Ru2CuAl3, (010) film, roughly 12 Å in thickness, corresponding to a {110} face of the cubic parent
functional: PBEsol
vacuum work function: 4.8 eV

Ru2AgCu3(010) surface (space group #38), 5.0-Å-thick slab
functional: HSE06
vacuum work function: 4.5 eV

Ta6Zn7(10-11) surface (space group #166), 12.8-Å-thick slab
functional: N12
vacuum work function: 3.8 eV

MoVS4, sheet
functional: r2SCAN
vacuum work function: 6.1 eV

Y2SbTe(110) surface (space group #123), 9.2-Å-thick slab
functional: r2SCAN+SOC
remark: doubtful
vacuum work function: 3.2 eV

Zr4WZn3(110) surface (space group #123), 11.8-Å-thick slab
functional: PBEsol
vacuum work function: 4.2 eV

Sc5Ru4Au(110) surface (space group #123), 9.1-Å-thick slab
functional: r2SCAN-L
vacuum work function: 4.0 eV

TiCoP(010) surface (space group #62), 5.3-Å-thick slab
functional: r2SCAN
vacuum work function: 4.3 eV

Pt5In, (010) film, approx. thickness 12 Å, Ni instead of the outermost Pt
functional: BLYP
vacuum work function: 3.9 eV

TiPt2Zn2(110) surface (space group #12), 9.8-Å-thick slab
functional: r2SCAN
vacuum work function: 4.9 eV

WMoS2Te2 (space group #6), sheet, thickness of 2 layers
functional: r2SCAN+D3(BJ)
remark: doubtful
vacuum work function: 5.9 eV

LaIr2GaGe(100) surface (space group #129), 10.5-Å-thick slab
functional: HSE06
vacuum work function: 3.7 eV

praseodymium oxytelluride (Pr2O2Te) (space group #139), (100) surface, 5.9-Å-thick slab
functional: PBEsol
vacuum work function: 3.2 eV

Mg2ZnN2 (space group I4/mmm), (100) surface, 7.8 Å film
functional: LDA
remark: doubtful
vacuum work function: 4.0 eV

BaYPt2(110) surface (space group #123), 5.0-Å-thick slab
functional: PBEsol+SOC
vacuum work function: 2.6 eV

Sc6WSb2(10-10) surface (space group #189), 13.1-Å-thick slab
functional: PBEsol
vacuum work function: 3.2 eV

Ca3Ir2B (space group C2/c), (100) surface, 9.0 Å film
functional: HSE06
vacuum work function: 3.1 eV

WIr2Ga(110) surface (space group #123), 8.0-Å-thick slab
functional: r2SCAN+SOC
vacuum work function: 4.8 eV

BaMgAgGe2(100) surface (space group #119), 9.0-Å-thick slab
functional: r2SCAN+SOC
vacuum work function: 3.3 eV

ordered Ta0.5Nb0.5C(001) surface (space group #141), 11.1-Å-thick slab
functional: HSE06
vacuum work function: 3.6 eV

PtNi3(10-10) surface (space group #166), 6.0-Å-thick slab
functional: LDA
vacuum work function: 5.2 eV

Lu2SnCl2 (space group #164), sheet, number of layers: 1
functional: r2SCAN
vacuum work function: 3.4 eV

NiAs-type IrSn(110) surface, 10.4-Å-thick slab
functional: PBEsol
vacuum work function: 4.5 eV

RhAl4Ge(110) surface (space group #141), 6.3-Å-thick slab
functional: PBEsol
vacuum work function: 4.5 eV